{"formula": "Chevrel-phase Mo3Se4", "case": "substitutional Ag impurity at the Mo site, 1 in every 12 substituted", "xc": "GGA-PBEsol", "substitutional energy [eV]": 1.88}
{"formula": "ScHfMn4", "sg": "F-43m, No. 216", "case": "substitutional vanadium impurity at the Mn site, 1 in every 16 substituted", "xc": "GGA-PBEsol", "substitutional energy [eV]": 0.04}
{"formula": "InGa3", "sg": "P4mm, No. 99", "case": "substitutional Ge impurity at the In site, 1 in every 8 substituted", "xc": "HSE", "remark": "doubtful", "substitutional energy [eV]": 0.50}
{"formula": "hexagonal GaTe", "sg": "P63/mmc", "case": "Sc substituting for Te, 1 in 16", "xc": "DFT-LDA", "remark": "doubtful: it includes the strain energy of another functional's geometry", "substitutional energy [eV]": 1.40}
{"formula": "NiCu2Al2", "sg": "R3m", "case": "Ga substituting for Al (next to 6 Al and 6 Cu), 1 in 14", "xc": "r2SCAN+rVV10", "substitutional energy [eV]": 0.17}
{"formula": "SrRh4P3", "sg": "P4/mmm, No. 123", "case": "substitutional Se impurity at the P site (4-fold site), 1 in every 12 substituted", "xc": "HSE", "substitutional energy [eV]": 0.66}
{"formula": "AuCoS2", "sg": "P63/mmc, No. 194", "case": "substitutional Rh impurity at the Co site, 1 in every 8 substituted", "xc": "r2SCAN+rVV10", "substitutional energy [eV]": 0.01}
{"formula": "orthorhombic strontium zirconate", "sg": "Pnma, No. 62", "case": "substitutional Rb impurity at the Sr site, 1 in every 8 substituted", "xc": "PET-OMat-S (machine-learned potential)", "substitutional energy [eV]": 3.78}
{"formula": "tristrontium silicate", "sg": "I4/mcm, No. 140", "case": "substitutional K impurity at the Sr site (8-fold site), 1 in every 12 substituted", "xc": "r2SCAN+D3(BJ)-ATM", "remark": "doubtful: it includes the strain energy of another functional's geometry", "substitutional energy [eV]": 4.28}
{"formula": "Sn2Se3Te", "sg": "Pm", "case": "Ge substituting for Sn (next to 5 Se and 1 Te), 1 in 8", "xc": "MACE-MPA-0+D3(BJ) (machine-learned potential)", "substitutional energy [eV]": 0.72}
{"formula": "W4MoN5", "sg": "P-6m2", "case": "Ta substituting for W (site 1 of 2), 1 in 16", "xc": "MACE-MPA-0 (machine-learned potential)", "substitutional energy [eV]": -1.55}
{"formula": "lead metastannate", "sg": "R-3, No. 148", "case": "substitutional Al impurity at the Sn site, 1 in every 8 substituted", "xc": "DFT-LDA", "remark": "doubtful: it includes the strain energy of another functional's geometry", "substitutional energy [eV]": -2.02}
{"formula": "KCuH2", "sg": "I-42d, No. 122", "case": "substitutional Zn impurity at the Cu site, 1 in every 8 substituted", "xc": "SevenNet-l3i5 (machine-learned potential)", "substitutional energy [eV]": 0.15}
{"formula": "triclinic La2W2O9", "case": "substitutional Ba impurity at the W site (5-fold site), 1 in every 4 substituted", "xc": "DFT-LDA", "remark": "doubtful: it includes the strain energy of another functional's geometry", "substitutional energy [eV]": 9.18}
{"formula": "alpha-tungsten carbide", "case": "substitutional S impurity at the C site, 1 in every 18 substituted", "xc": "PET-MAD-S 1.6 (machine-learned potential)", "substitutional energy [eV]": 1.36}
{"formula": "ZrTi2Al5", "sg": "I4/mmm", "case": "Ge substituting for Al (next to 8 Al and 4 Zr), 1 in 25", "xc": "GGA-PBEsol", "substitutional energy [eV]": -0.03}